Simulation summary

Within DD-r2SCAN, the point defect Ta<sub>Si</sub> in beta-Si<sub>3</sub>N<sub>4</sub> (M<sub>tot</sub> = 0 μ_B at q = +1, M<sub>tot</sub> = 1 μ_B at q = 0) is found to have a generalized coordinate change ΔQ, charge states +1/0 of 1.76 amu^½ Å and a largest atomic displacement between the +1 and 0 charge states of 0.11 Å.
Within HSE06 hybrid DFT, the point defect Ir<sub>i</sub> in monoclinic HfO<sub>2</sub> (M<sub>tot</sub> = 0 μ_B at q = +3, M<sub>tot</sub> = 1 μ_B at q = +2) is found to have a generalized coordinate change ΔQ, charge states +3/+2 of 4.37 amu^½ Å and a largest atomic displacement between the +3 and +2 charge states of 0.52 Å.
Within r2SCAN meta-GGA, the point defect Nb<sub>i</sub> in diamond cubic Si in #227 (M<sub>tot</sub> = 1 μ_B at q = 0, M<sub>tot</sub> = 0 μ_B at q = -1) is found to have a generalized coordinate change ΔQ, charge states 0/-1 of 0.89 amu^½ Å and a largest atomic displacement between the 0 and -1 charge states of 0.06 Å.
The point defect Re<sub>Ga</sub> in indium gallium zinc oxide InGaZnO<sub>4</sub> in #10 (ordered cation arrangement, net magnetization 2 μB (q = +2), 3 μB (q = +1)) was studied in DD-r2SCAN, where its generalized coordinate change ΔQ, charge states +2/+1 equals 3.75 amu^½ Å and its largest atomic displacement between the +2 and +1 charge states equals 0.21 Å.
The point defect Mg<sub>Si</sub> in 4H-SiC (at a cubic (k) Si lattice site, total spin moment 2 μB in the 0 charge state and 1 μB in the -1 charge state) was studied in HISS, where its generalized coordinate change ΔQ, charge states 0/-1 equals 0.82 amu^½ Å and its largest atomic displacement between the 0 and -1 charge states equals 0.08 Å.
Within DD-r2SCAN, the point defect Pt<sub>i</sub> in wurtzite GaN in #186 (M<sub>tot</sub> = 1 μ_B at q = +1, M<sub>tot</sub> = 0 μ_B at q = 0) is found to have a generalized coordinate change ΔQ, charge states +1/0 of 3.20 amu^½ Å and a largest atomic displacement between the +1 and 0 charge states of 0.20 Å.
Si on N's site in wurtzite AlN in P63mc (net spin 0 μB at charge +5 and 1 μB at charge +4, in a metastable form at charge +4) was studied in HISS (remark: the same atoms are lower as another defect; it has rearranged away from the named sites; one charge is never the lowest (negative U); an unsure charge correction), where its generalized coordinate change ΔQ, charge states +5/+4 equals 7.23 amu^½ Å and its largest atomic displacement between the +5 and +4 charge states equals 0.95 Å.
Within r2SCAN meta-GGA, the point defect Cu<sub>i</sub> in α-quartz SiO<sub>2</sub> (spin state with total moment 1 μB for defect charge +2 and 0 μB for defect charge +1, metastable form of the defect at charge +1) is found to have a generalized coordinate change ΔQ, charge states +2/+1 of 3.88 amu^½ Å and a largest atomic displacement between the +2 and +1 charge states of 0.41 Å.
Within r2SCAN meta-GGA, a vacancy of Ge in diamond-cubic Ge in Fd-3m (net spin 0 μB at charge 0 and 1 μB at charge -1) (remark: the spin is unsure; depends on the cell's size) is found to have a generalized coordinate change ΔQ, charge states 0/-1 of 1.64 amu^½ Å and a largest atomic displacement between the 0 and -1 charge states of 0.06 Å.
Within HSE06 hybrid DFT, interstitial H near the interface of amorphous HfO2 on amorphous In3GaZn2O8 (3.0 Å into the amorphous In3GaZn2O8 from interface 1, bonded to 1 O at charge +1, bonded to 1 Hf + 1 Zn at charge -1) (remark: one site in one model; one charge is only metastable; the glass itself may hold the carrier; its depth differs with its charge; this method missed its lab check; includes rebonding) is found to have an offset ΔQ of the potential energy minima in the configuration coordinate diagram, +1/-1 of 10.6 amu^½ Å.
The point defect Ir<sub>i</sub> in α-Al<sub>2</sub>O<sub>3</sub> in #167 (spin state with total moment 0 μB for defect charge +3 and 1 μB for defect charge +2, metastable form of the defect at charge +3) was studied in HISS (remark: the same atoms are lower as another defect), where its generalized coordinate change ΔQ, charge states +3/+2 equals 1.83 amu^½ Å and its largest atomic displacement between the +3 and +2 charge states equals 0.22 Å.
The point defect Mg<sub>Hf</sub> in hafnium zirconium oxide HfZrO<sub>4</sub> in #7 (M<sub>tot</sub> = 0 μ_B at q = 0, M<sub>tot</sub> = 1 μ_B at q = -1) was studied in DD-r2SCAN (remark: the same atoms are lower as another defect; one charge is never the lowest (negative U)), where its generalized coordinate change ΔQ, charge states 0/-1 equals 5.58 amu^½ Å and its largest atomic displacement between the 0 and -1 charge states equals 0.96 Å.